Calculated properties

Ru₅Ta₄Mg (space group P4/mmm)
functional: r²SCAN
remark: metallic, and in good metals electrons carry most of the heat
ratio of bulk to shear moduli (K/G): 2.71
speed of sound (longitudinal): 4.86 km s⁻¹
S-wave velocity VS: 2.42 km s⁻¹
average elastic wave velocity vm: 2.71 km s⁻¹
Debye temperature: 323 K
theoretical minimum κL: 0.86 W/mK

CeHS (space group P6₃/mmc)
functional: HSE
theoretical minimum direct band gap: 2.06 eV

Pu₃Tl₅O₁₂ (space group P6̄2m)
functional: r²SCAN+U
size of the spin moment per plutonium atom with spin-orbit interaction included: 1.54 μ_B
net spin moment μS from a spin-orbit calculation: 4.67 μB per formula unit

IrCoAgF₆ (space group P3̄1c)
functional: HSE
largest magnitude of the magnetisation integrated over one Co-centred atomic sphere: 2.66 μ_B

EuSb2O6 (space group P-31m)
functional: r²SCAN
net magnetization: 0.0 Bohr magnetons per atom

Rh₄Cu₃LaO₁₂ (space group Im3̄)
functional: r²SCAN+U
ε2^inter(0.5 eV): 17
ε2^inter(0.75 eV): 8.9
ε2^inter(1 eV): 3.7
ε2^inter(1.25 eV): 1.9
ε2^inter(1.5 eV): 1.0
ε2^inter(2 eV): 7.6

NpBa₂Na₃Se₆ (space group C2/m)
functional: r²SCAN+rVV10
largest local spin moment inside an integration sphere: 2.66 μ_B

1111-type FeCaAsF
functional: r²SCAN
ratio of bulk to shear moduli (K/G): 1.71
speed of sound (longitudinal): 5.17 km s⁻¹
S-wave velocity VS: 2.96 km s⁻¹
average elastic wave velocity vm: 3.29 km s⁻¹
Debye temperature: 385 K
theoretical minimum κL: 0.95 W/mK